crystal; symmetry; case; functional; result
Sr5Rh14B10 (010) surface; Fmmm; -; the study of adsorption in HSE06 (starting from r²SCAN's structures); adsorption energy E_ads of CO calculated with the HSE06 hybrid functional -2.822 eV
lautite (CuAsS); -; (201) slab; DFT-r2SCAN; surface energy σ 0.46 J/m2
Ag2HfSe2S; Cmc2_1; -; r²SCAN+rVV10; computed VBM–CBM gap 1.34 eV
FeNi9Ga2 (001) surface; P4/mmm; -; DFT-r2SCAN; surface energy σ 2.15 J/m2